| Formula | Space group | measured | Functional | Remark | Result |
|---|---|---|---|---|---|
| F3KV | R-3m | - | r2SCAN+U | - | density 3.35 g/cm³; energy above competing phases 37 meV/atom |
| BaGa2Te4 | Cccm | - | HSE06 | - | calculated band gap 1.34 eV |
| CuMg4Ni2O8 | P-1 | - | r²SCAN | - | volume 9.6 Å³/atom |
| TaNBr2 | P21/m | - | HSE06 | - | calculated band gap 2.79 eV |
| O2Si | Pmc21 | O2Si (α-tridymite): formation enthalpy = -909.06 kJ/mol (298 K) | r²SCAN | - | energy of formation -3.01 eV/atom |
| As2BaInNa | I-4m2 | - | HSEsol | - | calculated least direct gap 0.21 eV; density 5.39 g/cm³ |
| Co2Sc6Sn | Immm | - | PBE | - | volume 20.3 Å³/atom |
| C2H4O3Se | P-1 | - | r2SCAN+rVV10 | - | energy of formation -0.44 eV/atom |
| AgPd3Sn8 | Pm-3m | - | r²SCAN | - | density 8.16 g/cm³; energy above competing phases 36 meV/atom; cohesive energy 3.65 eV/atom; states at Fermi level 0.38 per eV per atom |
| Ni5V2O9F3 | P1 | - | r2SCAN+rVV10 | the magnetic order is undecided | net moment 0.16 μB/atom |
| La2LuCl9 | P63 | - | DD-r2SCANH with spin-orbit coupling | - | excess of the least direct gap over the band gap by DD-r2SCANH 0.05 eV |
| BrClCr | Pmn21 | - | r²SCAN | - | density 3.61 g/cm³; energy above competing phases 16 meV/atom; cohesive energy 3.23 eV/atom |
| KNaO | P4/nmm | - | r²SCAN | - | density 2.48 g/cm³; cohesive energy 2.81 eV/atom |
| YB3C3 | R-3c | - | r²SCAN | - | net moment 0.00 μB/atom |
| ordered W0.5Mo0.5Te2 | Pmma | - | HSE06 | - | calculated least direct gap 1.29 eV |
| GaBr3 | P21/c | - | HSE06 | - | calculated least direct gap 4.51 eV |
| Cl6Cs2Hf | Fm-3m | - | DD-r2SCANH with spin-orbit coupling | - | excess of the least direct gap over the band gap by DD-r2SCANH 0.00 eV |
| AsAuCa2 | R-3m | - | r2SCAN+rVV10 | - | volume 26.9 Å³/atom |
| LaTiNbO6 | P312 | - | r²SCAN | - | net moment 0.00 μB/atom |
| ZrTiH4 | P4/mmm | - | HSE06 | - | calculated band gap 0.00 eV |
| H7La2Mn | R-3m | - | DD-r2SCANH with spin-orbit coupling | - | excess of the least direct gap over the band gap by DD-r2SCANH 0.15 eV |
| GdSe2Tl | R-3m | - | r²SCAN | - | energy of formation -1.58 eV/atom |
| RbHo(SO4)2 | P-3m1 | - | HSE06 | 4f levels left out | calculated least direct gap 7.43 eV |
| ordered Rb0.75Li0.25BeAs | P-3m1 | - | r2SCAN+rVV10 | - | net moment 0.00 μB/atom |